First-principles data

Within DFT (r2SCAN), Cr_Si at the Si core of the Lomer edge dislocation in carborundum (F4̄3m) (Burgers vector 1/2⟨110⟩, line along ⟨110⟩, glide plane (001), core structure: 5/7 ring, one defect per 12.3 Å of line) (remark: this method missed its lab check in Si; the crystal between the cell's cores is strongly sheared) is found to have an Eb to the dislocation (Eb > 0 attractive), EF − E_VBM = 0.34 eV of 0.72 eV and an Eb to the dislocation (Eb > 0 attractive), EF − E_VBM = 1.66 eV of 0.98 eV.